DFT-r2SCAN run on AlFeMnW (space group F-43m, No. 216) finished: Fermi-level density of states g(EF) in the presence of SOC = 0.08 per eV per atom, cohesive energy with SOC = 4.84 eV per atom
DFT-r2SCAN run on MnNiPtV (space group Pmmm, No. 47) finished: Fermi-level density of states g(EF) in the presence of SOC = 0.47 per eV per atom, cohesive energy with SOC = 4.89 eV per atom
DFT-r2SCAN run on GeLaPtSi (space group Cmcm, No. 63) finished: Fermi-level density of states g(EF) in the presence of SOC = 0.32 per eV per atom
DFT-r2SCAN run on CrSeTe3V2 (space group Cm, No. 8) finished: Fermi-level density of states g(EF) in the presence of SOC = 0.28 per eV per atom
DFT-r2SCAN run on IrLa2Pt3Si4 (space group P-4m2, No. 115) finished: Fermi-level density of states g(EF) in the presence of SOC = 0.50 per eV per atom, cohesive energy with SOC = 5.97 eV per atom
r2SCAN+rVV10 run on CaLa6Te8 (space group Fm-3m, No. 225) finished: Fermi-level density of states g(EF) in the presence of SOC = 0.34 per eV per atom
DFT-r2SCAN run on Au2Ba3Ge4 (space group C2/m, No. 12) finished: Fermi-level density of states g(EF) in the presence of SOC = 0.55 per eV per atom
DFT-r2SCAN run on Ir2NiRh9 (space group P4/mmm, No. 123) finished: Fermi-level density of states g(EF) in the presence of SOC = 1.13 per eV per atom, cohesive energy with SOC = 5.39 eV per atom
DFT-r2SCAN run on F12K6Sn (space group R-3, No. 148) finished: Fermi-level density of states g(EF) in the presence of SOC = 0.68 per eV per atom
DFT-r2SCAN run on AgAu2Sb (space group P4/mmm, No. 123) finished: Fermi-level density of states g(EF) in the presence of SOC = 0.36 per eV per atom
DFT-r2SCAN run on HfNb3 (space group Cmcm, No. 63) finished: Fermi-level density of states g(EF) in the presence of SOC = 1.21 per eV per atom, cohesive energy with SOC = 6.22 eV per atom
DFT-r2SCAN run on CoSn2Zr2 (space group C2/m, No. 12) finished: Fermi-level density of states g(EF) in the presence of SOC = 0.39 per eV per atom
DFT-r2SCAN run on Nb5Sb2Zn (space group I4/mcm, No. 140) finished: Fermi-level density of states g(EF) in the presence of SOC = 0.61 per eV per atom
r2SCAN+U+rVV10 run on Cl8Fr3Mn2 (space group C2/m, No. 12) finished: Fermi-level density of states g(EF) in the presence of SOC = 0.46 per eV per atom
DFT-r2SCAN run on Au2Ba8P (space group C2/m, No. 12) finished: Fermi-level density of states g(EF) in the presence of SOC = 0.74 per eV per atom
DFT-r2SCAN run on AuCuSi (space group Fmmm, No. 69) finished: Fermi-level density of states g(EF) in the presence of SOC = 0.15 per eV per atom